First-principles data

With rVV10, we obtain for As2BiSb (space group R3m) (-0.5% axial strain in the [1-100] direction) a lowest optical phonon at the zone centre (negative if imaginary) of 37.53 cm⁻¹.
Calculations on Al4N3P (space group P-43m) with PET-OMAD-S (machine-learned potential) yield a Vickers hardness (empirical estimate) of 10.94 GPa, a longitudinal speed of sound in a polycrystal of 9.254 km/s, a transverse speed of sound in a polycrystal of 4.941 km/s and an elastic Debye temperature of 705.2 K.
With r2SCAN meta-GGA, we obtain for rutile-type iridium(IV) oxide (+1% axial strain in the [100] direction) a lattice constant c of 3.160 Å, a density of 11.68 g/cm³, a mean distance to the nearest neighbour of 1.960 Å, a shortest distance from O to its first shell of neighbours of 1.960 Å, a longest distance from O to its first shell of neighbours of 1.994 Å and a mean transverse strain of -0.429 %. In experiments on unstrained IrO2 (rutile, P42/mnm), a = 4.49, c = 3.14 Å. In experiments on unstrained IrO2 (tetragonal, P42/mnm), the density is 11.72 g/cm³.
Calculations on Pb3CdSSe3 (space group Imm2) (+1% biaxial strain in the (001) plane, other dimensions held) with HSE12 yield a calculated smallest direct gap of 1.788 eV.
With MACE-MPA-0+D3(BJ) (machine-learned potential), we obtain for AgAl2S3I (space group Cm) a formation energy of -0.91 eV/atom.
With HSE06 hybrid DFT, we obtain for TaAl2 intermetallic (space group Pmmn) a density of states within about 0.2 eV of the Fermi level of 0.405 states/eV per atom.
With HSE06 hybrid DFT, we obtain for HfNSTi (space group R3m) a calculated band gap of 0.00 eV.
With r2SCAN meta-GGA, we obtain for the tin germanide SnGe7 (space group R3) a formation energy of 0.17 eV/atom.
Calculations on Br6CsSbZn (space group P312) with r2SCAN+D3(BJ) yield a highest zone-centre vibration of the computed cell of 191.8 cm⁻¹.
Calculations on AlAsSZn (space group R3m) with r2SCAN meta-GGA yield a hole mass (harmonic mean over directions) of 0.305 m_e.
Calculations on A15 wolfram (biaxially strained by +1.5% in the (001) plane, cell otherwise fixed) with spline MEAM (force field) yield a lowest optical phonon at the zone centre (negative if imaginary) of 50.63 cm⁻¹.
Calculations on the strontium magnesium oxide SrMgO2 (space group P4/nmm) with SevenNet-l3i5 (machine-learned potential) (remark: without LO-TO splitting) yield a highest zone-center phonon frequency of 594 cm-1.
Calculations on AuIn intermetallic (space group P6_3/mmc) with PET-OMat-S (machine-learned potential) yield a formation energy of -0.24 eV/atom. As measured, AuIn (phase not stated) has a formation enthalpy of -10.8 kcal/mol (298.15 K).
With HSE06 hybrid DFT, we obtain for the potassium tantalum arsenide KTaAs2 (space group I-42d) (biaxially strained by +1.6% in the (001) plane, cell otherwise fixed) a calculated smallest direct gap of 1.050 eV, an energy relative to the unstrained cell of 3.090 meV/atom and a mean in-plane stress, positive in tension of 0.861 GPa.
With r2SCANh, we obtain for Ag2GaInSSe3 (space group P1) a volume of 25.4 Å³/atom.
With GGA-PBEsol, we obtain for the yttrium sodium selenide YNaSe2 (space group P-3m1) (remark: without LO-TO splitting) a highest zone-center phonon frequency of 238 cm-1.